First-principles data

compound & space group & case & method & remark & result & lab value \\
\hline
Sr2RuCuSi2 & P-4m2 & - & PET-MAD-S 1.6 (machine-learned potential) & - & elastic tensor component C$_{44}$ 33.16 GPa; ν$_{VRH}$ 0.162; aggregate compressional wave velocity V$_P$ 3.398 km/s; S-wave velocity of the polycrystalline material 2.158 km/s; θ$_D$ from the mean sound velocity 246.0 K & - \\
Li$_2$BaSiS$_4$ & I$\bar{4}$2m & - & PET-MAD-S 1.6 (machine-learned potential) & - & elastic tensor component C$_{44}$ 23.33 GPa; ν$_{VRH}$ 0.270; aggregate compressional wave velocity V$_P$ 5.145 km/s; S-wave velocity of the polycrystalline material 2.888 km/s; θ$_D$ from the mean sound velocity 341.9 K & - \\
In$_2$SnS & R$\bar{3}$m & - & DFT-HSE06 & - & elastic tensor component C$_{44}$ 20.50 GPa & - \\
Zr$_4$Ru & I4/m & - & PET-MAD-S 1.6 (machine-learned potential) & - & elastic tensor component C$_{44}$ 47.50 GPa; ν$_{VRH}$ 0.331; aggregate compressional wave velocity V$_P$ 4.325 km/s; S-wave velocity of the polycrystalline material 2.172 km/s; θ$_D$ from the mean sound velocity 263.2 K & - \\
SrZnSi$_2$N$_4$ & I$\bar{4}$ & - & PET-MAD-S 1.6 (machine-learned potential) & - & elastic tensor component C$_{44}$ 103.6 GPa; ν$_{VRH}$ 0.295; aggregate compressional wave velocity V$_P$ 7.385 km/s; S-wave velocity of the polycrystalline material 3.982 km/s; θ$_D$ from the mean sound velocity 581.1 K & - \\
Au3InSnBi & R3 & - & PET-OMAD-S (machine-learned potential) & - & elastic tensor component C$_{44}$ 9.57 GPa; ν$_{VRH}$ 0.445; aggregate compressional wave velocity V$_P$ 2.764 km/s; S-wave velocity of the polycrystalline material 0.872 km/s; θ$_D$ from the mean sound velocity 104.7 K & - \\
LiYNiSi & F$\bar{4}$3m & - & DFT (LDA) & - & elastic tensor component C$_{44}$ 48.26 GPa; ν$_{VRH}$ 0.292; aggregate compressional wave velocity V$_P$ 5.894 km/s; S-wave velocity of the polycrystalline material 3.194 km/s; θ$_D$ from the mean sound velocity 438.2 K & - \\
ordered Zr$_{0.5}$Hf$_{0.5}$Ir$_3$ & P4/mmm & - & PET-MAD-S 1.6 (machine-learned potential) & - & elastic tensor component C$_{44}$ 209.9 GPa; ν$_{VRH}$ 0.214; aggregate compressional wave velocity V$_P$ 4.986 km/s; S-wave velocity of the polycrystalline material 3.008 km/s; θ$_D$ from the mean sound velocity 397.7 K & - \\
TaAuAl & P6$_3$/mmc & - & SevenNet-l3i5 (machine-learned potential) & - & elastic tensor component C$_{44}$ 47.00 GPa; ν$_{VRH}$ 0.404; aggregate compressional wave velocity V$_P$ 4.205 km/s; S-wave velocity of the polycrystalline material 1.688 km/s; θ$_D$ from the mean sound velocity 222.2 K & - \\
AuInSn$_2$ & P4mm & - & DFT-HSE06 & - & elastic tensor component C$_{44}$ -69.75 GPa & - \\
MoCu$_2$Ag & P4/mmm & - & MACE-MPA-0 (machine-learned potential) & - & elastic tensor component C$_{44}$ 70.00 GPa; ν$_{VRH}$ 0.369; aggregate compressional wave velocity V$_P$ 4.620 km/s; S-wave velocity of the polycrystalline material 2.107 km/s; θ$_D$ from the mean sound velocity 290.7 K & - \\
InAl$_5$As$_3$Bi$_3$ & P3m1 & - & PET-OMAD-S (machine-learned potential) & - & elastic tensor component C$_{44}$ 22.60 GPa; ν$_{VRH}$ 0.289; aggregate compressional wave velocity V$_P$ 3.891 km/s; S-wave velocity of the polycrystalline material 2.119 km/s; θ$_D$ from the mean sound velocity 231.5 K & - \\
AcSBr & P4/nmm & - & PET-MAD-S 1.6 (machine-learned potential) & - & elastic tensor component C$_{44}$ 9.95 GPa; ν$_{VRH}$ 0.356; aggregate compressional wave velocity V$_P$ 3.545 km/s; S-wave velocity of the polycrystalline material 1.676 km/s; θ$_D$ from the mean sound velocity 177.9 K & - \\
MoNiRu & P$\bar{6}$m2 & - & SevenNet-0 (machine-learned potential) & - & elastic tensor component C$_{44}$ 36.74 GPa; ν$_{VRH}$ 0.398; aggregate compressional wave velocity V$_P$ 6.096 km/s; S-wave velocity of the polycrystalline material 2.507 km/s; θ$_D$ from the mean sound velocity 354.9 K & - \\
HInS$_2$ & R3m & - & MACE-MPA-0 (machine-learned potential) & - & elastic tensor component C$_{44}$ 5.02 GPa; ν$_{VRH}$ 0.377; aggregate compressional wave velocity V$_P$ 3.575 km/s; S-wave velocity of the polycrystalline material 1.588 km/s; θ$_D$ from the mean sound velocity 190.8 K & - \\
Al$_6$P$_2$AsSb$_3$ & P3m1 & - & PET-OMAD-S (machine-learned potential) & - & elastic tensor component C$_{44}$ 26.92 GPa; ν$_{VRH}$ 0.288; empirically predicted hardness H$_V$ 4.605 GPa; aggregate compressional wave velocity V$_P$ 5.275 km/s; S-wave velocity of the polycrystalline material 2.877 km/s; θ$_D$ from the mean sound velocity 327.0 K & - \\
AgRhPt2Al4 & P4mm & - & PET-OMat-S (machine-learned potential) & - & elastic tensor component C$_{44}$ 68.81 GPa; ν$_{VRH}$ 0.397 & - \\
LaIn$_3$Cu$_4$O$_8$ & R$\bar{3}$m & - & PET-OMAD-S (machine-learned potential) & - & elastic tensor component C$_{44}$ 12.91 GPa; maximum phonon frequency at Γ (simulation cell) 670.0 cm-1; ν$_{VRH}$ 0.399; aggregate compressional wave velocity V$_P$ 4.956 km/s; S-wave velocity of the polycrystalline material 2.034 km/s; θ$_D$ from the mean sound velocity 280.2 K & - \\
HfTiNbCu & P4mm & - & SevenNet-l3i5 (machine-learned potential) & doubtful: it relaxed to a cell whose proportions differ from the given one's by over 8% & elastic tensor component C$_{44}$ 40.90 GPa; ν$_{VRH}$ 0.392; aggregate compressional wave velocity V$_P$ 4.333 km/s; S-wave velocity of the polycrystalline material 1.830 km/s; θ$_D$ from the mean sound velocity 238.2 K & - \\
SnCSi$_6$ & P$\bar{4}$2m & - & PET-OMAD-S (machine-learned potential) & - & elastic tensor component C$_{44}$ 50.90 GPa; ν$_{VRH}$ 0.303; empirically predicted hardness H$_V$ 6.511 GPa; aggregate compressional wave velocity V$_P$ 6.741 km/s; S-wave velocity of the polycrystalline material 3.586 km/s; θ$_D$ from the mean sound velocity 450.8 K & - \\
4H-silicon carbide & - & under 7.5 GPa & PET-OMAD-S (machine-learned potential) & - & elastic tensor component C$_{44}$ 149.4 GPa; ν$_{VRH}$ 0.202; aggregate compressional wave velocity V$_P$ 12.06 km/s; S-wave velocity of the polycrystalline material 7.370 km/s; θ$_D$ from the mean sound velocity 1124 K & SiC (4H, P63mc) at ambient pressure: Poisson's ratio 0.14, longitudinal speed of sound 13.5 km/s, Debye temperature 1300 K (300 K); SiC (hexagonal (4H, 6H), P63mc) at ambient pressure: C44 169 GPa (single crystal, one value given for both 4H and 6H); SiC (phase not stated) at ambient pressure: transverse speed of sound 7.43 km/s (ultrasonic) \\
SrAl2C2 & P-3m1 & - & PET-OMat-S (machine-learned potential) & - & elastic tensor component C$_{44}$ 91.37 GPa; ν$_{VRH}$ 0.158; aggregate compressional wave velocity V$_P$ 7.788 km/s; S-wave velocity of the polycrystalline material 4.965 km/s; θ$_D$ from the mean sound velocity 668.4 K & - \\
MgCd$_2$CoO$_4$ & R3m & - & PET-OMat-S (machine-learned potential) & not the ground state & elastic tensor component C$_{44}$ 18.96 GPa; ν$_{VRH}$ 0.387; aggregate compressional wave velocity V$_P$ 5.047 km/s; S-wave velocity of the polycrystalline material 2.170 km/s; θ$_D$ from the mean sound velocity 298.9 K & - \\
SrWF$_6$ & P312 & - & BEEF-vdW & - & elastic tensor component C$_{44}$ 25.18 GPa; ν$_{VRH}$ 0.334; aggregate compressional wave velocity V$_P$ 3.092 km/s; S-wave velocity of the polycrystalline material 1.546 km/s; θ$_D$ from the mean sound velocity 197.6 K & - \\